SCAN run on CsPbI₂Br perovskite [P4/mmm, No. 123] (remark: doubtful: it includes the strain energy of another functional's geometry) finished: energy relative to the Pmmm structure = -17.25 meV/atom
RPBE run on dimolybdenum nitride [P6₃/mmc, No. 194] (remark: doubtful: it includes the strain energy of another functional's geometry) finished: energy of formation = -0.3 eV per atom [lab value: Mo2N (phase not stated): formation enthalpy = -19.5 kcal/mol (298.15 K, combustion calorimetry)]
GGA-PBE run on ordered Sn₀.₅Ge₀.₅ [Pm, No. 6] finished: calculated band gap = 0.0 eV
PET-OMAD-S (machine-learned potential) run on rock-salt aluminium arsenide [Fm3̄m, No. 225], -3% biaxial strain in the (001) plane finished: energy relative to the unstrained cell = 23.93 meV/atom, mean in-plane stress, positive in tension = -7.649 GPa
GGA-PBEsol run on trigermanium tetranitride [I4̄3d, No. 220] (remark: doubtful) finished: hole mass (harmonic mean over directions) = 1.448 m_e
SevenNet-0+D3(BJ) (machine-learned potential) run on dicalcium nitride hydride [P3̄m1, No. 164], on the lattice of Ca2NF finished: shear modulus (Hill average) = 31.10 GPa, Young's modulus (Hill average) = 78.41 GPa, elastic constant C11 = 120.6 GPa, elastic constant C12 = 41.24 GPa, elastic constant C13 = 17.00 GPa, elastic constant C33 = 104.8 GPa
r²SCAN run on cobalt dichloride, nanosheet, +1% uniaxial strain along a shortest lattice vector finished: largest spin moment on one atom = 2.633 μB
optB88-vdW run on Ti₂WMoTe₈ [P6̄m2, No. 187], -0.8% uniaxial strain along [1-100] finished: calculated band gap = 0.0 eV
r²SCAN run on rubidium hexachloroplumbate(IV) [Fm3̄m, No. 225] (remark: without LO-TO splitting) finished: top optical phonon = 282 cm⁻¹
PET-OMAD-S (machine-learned potential) run on ordered TiS₁.₇₅Se₀.₂₅ [R3m, No. 160] finished: lowest optical phonon at the zone centre (negative if imaginary) = 97.07 cm⁻¹
GGA-PBE run on Ta4AlTe8 [F-43m] (remark: doubtful) finished: density of states within about 0.4 eV of the Fermi level = 0.463 states/eV per atom
HSE run on ordered InSb₀.₂₅P₀.₇₅ [P4̄3m, No. 215], on the lattice of In4SbAs3 finished: calculated band gap = 0.5 eV
HSE run on TiPbPBr, sheet, on the lattice of ZrPbPBr finished: largest spin moment on one atom = 1.077 μB
GFN1-xTB (tight binding) run on ordered WS₁.₅Se₀.₅ [P3̄m1, No. 164], P-3m1 order with 5% unlike pairs (remark: doubtful: it relaxed to a cell whose proportions differ from the given one's by over 8%) finished: volume = 17 Å³ per atom
LDA run on YScAlN₃ [P3m1, No. 156] finished: energy of formation = -1.9 eV per atom
GFN1-xTB (tight binding) run on gallium monophosphide, -3% biaxial strain in the (001) plane, other dimensions held finished: energy relative to the unstrained cell = 21.01 meV/atom, mean in-plane stress, positive in tension = -5.313 GPa
HSE06@PBE run on CdHgBr₂I₂ [P4̄m2, No. 115] finished: calculated smallest direct gap = 2.128 eV
GGA-PBEsol run on ScGa₃Al₂N₆ [P3m1, No. 156] finished: density = 4.707 g/cm³, mean distance to the nearest neighbour = 1.935 Å, lattice constant a = 3.201 Å, lattice constant c = 15.59 Å, mean distance from the Sc site to its 4 nearest neighbours = 2.038 Å
MACE-MPA-0 (machine-learned potential) run on K₃TaNb₂O₉ [Amm2, No. 38], +1.5% biaxial strain in the (100) plane finished: volume = 14 Å³ per atom
GGA-PBEsol run on Hf₄CN₂ [I4̄m2, No. 119], -0.8% biaxial strain in the (100) plane finished: density of states within about 0.2 eV of the Fermi level = 0.548 states/eV per atom, energy relative to the unstrained cell = 2.048 meV/atom, mean in-plane stress, positive in tension = -3.224 GPa
SevenNet-l3i5 (machine-learned potential) run on brookite (titanium(IV) oxide), -1.5% uniaxial strain along [010] finished: energy relative to the unstrained cell = 1.255 meV/atom, uniaxial stress, positive in tension = -2.434 GPa
GFN1-xTB (tight binding) run on GaAl₆PAs₆ [Imm2, No. 44] (remark: without LO-TO splitting) finished: top optical phonon = 408 cm⁻¹
LDA run on BeBi₂TiO₆ [P4mm, No. 99] finished: mean electron mass = 0.29 electron masses
GGA-PBEsol run on GaI3, sheet, on the lattice of InI3 finished: ionization potential = 6.1 eV
r2SCAN+D3(BJ) run on AuSbF₄ [Cmmm, No. 65] finished: volume = 18 Å³ per atom
GGA-PBEsol run on TaNbO₅ [P2₁/m, No. 11], -2.4% uniaxial strain along [010] finished: calculated smallest direct gap = 2.838 eV
r²SCAN run on HfZrSiGe [Pm], +2% biaxial strain in the (001) plane finished: longest distance from Zr to its first shell of neighbours = 3.053 Å, strain normal to the (001) plane = -1.710 %
LDA run on cubic caesium silver bismuth chloride finished: hole mass (harmonic mean over directions) = 0.334 m_e
GGA-PBEsol run on PtNiCu2Al4 [Pmmm], +2% biaxial strain in the (001) plane, other dimensions held finished: density of states within about 0.2 eV of the Fermi level = 0.253 states/eV per atom, energy relative to the unstrained cell = 9.786 meV/atom, mean in-plane stress, positive in tension = 5.838 GPa
r²SCAN run on In2YAlN4 [Pm] finished: hole mass (harmonic mean over directions) = 1.495 m_e
SCAN run on TiMoCN [Cm, No. 8] (remark: doubtful: it includes the strain energy of another functional's geometry) finished: energy of formation = -0.7 eV per atom
GGA-PBE run on K2PtH6 [Fm-3m] finished: static permittivity = 6